DFT results

| Compound | Space group | Functional | Remark | Energy of mixing from B6C and B6Si in the R-3m structure [meV/atom] |
|---|---|---|---|---|
| B12SiC | R3m | LDA | doubtful: it includes the strain energy of another functional's geometry | -21.91 |